Calculated properties

CuHg2GaTe4 (I-42m, No. 121)
functional: r2SCAN+rVV10
bulk modulus B0: 49 GPa

Ba2PbUO6 (P21/c, No. 14)
functional: DFT (r2SCAN)
bulk modulus B0: 98 GPa

Ag2MgSnSe4 (I-42m, No. 121)
functional: r2SCAN+rVV10
bulk modulus B0: 52 GPa

Mg2Cu (Fddd, No. 70)
functional: DFT (r2SCAN)
bulk modulus B0: 62 GPa

Ac3Ni4Rh2B6C3 (I4/mmm, No. 139)
functional: DFT (PBEsol)
bulk modulus B0: 177 GPa

Sr3LaAl8 (R3m, No. 160)
functional: DFT (r2SCAN)
bulk modulus B0: 56 GPa

Cr2B9P13 (P3m1, No. 156)
functional: DFT (r2SCAN)
bulk modulus B0: 151 GPa

MgIn2(P2S6)2 (P2, No. 3)
functional: r2SCAN+rVV10
bulk modulus B0: 29 GPa

AgBiTe2 (R-3m, No. 166)
functional: r2SCAN+rVV10
bulk modulus B0: 56 GPa

Hf4V2O (Fd-3m, No. 227)
functional: DFT (r2SCAN)
bulk modulus B0: 125 GPa

RuIr2O6 (P42/mnm, No. 136)
functional: DFT (r2SCAN)
bulk modulus B0: 284 GPa

CaP2O6N2H6 (P21/c, No. 14)
functional: r2SCAN+rVV10
bulk modulus B0: 44 GPa

Ba3PtO4 (Cmm2)
functional: DFT (r2SCAN)
bulk modulus B0: 90 GPa

Ti5Pt2C4 (R-3m)
functional: DFT (r2SCAN)
bulk modulus B0: 229 GPa

Ni6Cu3Ga2Si (P-3m1)
functional: DFT (r2SCAN)
bulk modulus B0: 194 GPa

YTiNi2 (Amm2, No. 38), ISPIN = 1
functional: DFT (r2SCAN)
bulk modulus B0: 90 GPa